According to optPBE-vdW, MgGd2FeO6 [C2/m, no. 12] (at a pressure of 6 GPa) has a net magnetic moment μ of 1.6 μB per atom.

At the optPBE-vdW level, TiCrMo2C2N2 [P-3m1, no. 164] shows a net magnetic moment μ of 0.1 μB per atom.

At the DFT (PBEsol) level, MnFe3B4 [Pmm2] shows a net magnetic moment μ of 0.6 μB per atom.

According to PBEsol+SOC, PrSCl [P4/nmm, no. 129] has a net magnetic moment μ of 0.7 μB per atom.